Calculated properties

crystal  case  theory  remark  result
4H-carborundum  complex of a magnesium substitutional on silicon and a phosphorus substitutional on silicon, most stable configuration of each charge state  r2SCAN meta-GGA  not checked against measurements  relaxation volume (charge state -1, electron reservoir at the VBM) 4.9 Å³; relaxation volume in charge state -1 with the Fermi level at the conduction band minimum 4.5 Å³; rate of change of the formation energy with equibiaxial tensile strain in (001), charge -1, Fermi level at the top of the valence band -117 meV/%; rate of change of the formation energy with uniaxial-stress tensile strain along [100], q = -1, Fermi energy at the valence band edge, lowest value over orientations -61 meV/%; maximum strain derivative of the defect formation energy over orientations, uniaxial tension along [100], charge state -1, Fermi level at the VBM -40 meV/%
ferroelectric orthorhombic hafnium(IV) oxide  complex of a strontium substitutional on hafnium and the oxygen vacancy, most stable configuration of each charge state  DD-r²SCAN  not checked against measurements  relaxation volume ΔV_rel of the 0 charge state 8.8 Å³; dE_f/dε for biaxial strain in the (001) plane, tension positive, q = 0 -118 meV/%; slope of defect formation energy vs. axial tensile strain, uniaxial stress in the [100] direction, q = 0 -62 meV/%
corundum (aluminum(III) oxide)  complex of a germanium substitutional on aluminum and a hafnium substitutional on aluminum, most stable configuration of each charge state  HSE06 hybrid DFT  not checked against measurements  relaxation volume (charge state -1, electron reservoir at the VBM) 23.4 Å³; relaxation volume in charge state -1 with the Fermi level at the conduction band minimum 15.2 Å³